First-principles data

Formula, Space group, Functional, Result
K2Sc2TiS6, C2/m, DFT-r2SCAN, formation energy -1.90 eV per atom
U2PuO6, Immm, r2SCAN+U, formation energy -3.66 eV per atom
Li3Tl2I5, C2/m, r2SCAN+rVV10, effective electron mass m*e (∥ [10−1]) 0.42 m0; electron m* (∥ b) 0.68 m0; electron effective mass at 22° from [101] 0.74 m0
Ni3In2Se2, R-3m, DFT-r2SCAN, EFG Vzz (Ni) 3.49 ×10²¹ V/m²; quadrupole asymmetry parameter for nickel 0.07; absolute value of the nuclear quadrupole coupling constant of nickel 13.7 MHz; highest-frequency Ni NQR line 6.83 MHz; EFG Vzz (Se) -5.59 ×10²¹ V/m²; quadrupole asymmetry parameter for selenium 0.00
ScTi2NbN4, P2/m, DFT-r2SCAN, interband ε2 at 0.5 eV 63; interband ε2 at 0.75 eV 40; interband ε2 at 1 eV 16; interband ε2 at 1.25 eV 9.4; interband ε2 at 1.5 eV 5.2; interband ε2 at 2 eV 2.8
Ba2Cu4Te4O11Cl4, P-1, r2SCAN+U, Ba 5p orbital occupancy per atom 6.0; Ba 5p-band center vs. VBM (occupied states) -11.47 eV; Cu 3d orbital occupancy per atom 9.5; Cu 3d-band center vs. VBM (occupied states) -2.64 eV; Te 5s orbital occupancy per atom 1.4; Te 5s-band center vs. VBM (occupied states) -9.21 eV
CsCaI2Br, P4/mmm, r2SCAN+rVV10, me* 0.59 m0
Nb3NiAl3Ge2, P-62m, DFT-r2SCAN, average interband contribution to Im(ε) in the 800–2500 nm range 39